## Ag2N4O8Pd (P2_1/c)
r2SCAN results
electrons per atom (filled shells, Ag 4d): 9.9
band centre from the valence band top (filled shells, Ag 4d): -1.48 eV
electrons per atom (filled shells, Pd 4d): 8.8
band centre from the valence band top (filled shells, Pd 4d): -2.37 eV
electrons per atom (filled shells, N 2p): 2.5
band centre from the valence band top (filled shells, N 2p): -7.78 eV

## Ba2PdIn2 (C2/m)
r2SCAN results
electrons per atom (filled shells, In 5p): 2.5
band centre from the Fermi level (filled shells, In 5p): -1.57 eV